NaPa₃O₈ [C2/m, monoclinic] / r2SCAN+rVV10 (remark: without LO-TO splitting) / highest Γ-point phonon frequency 662 cm^-1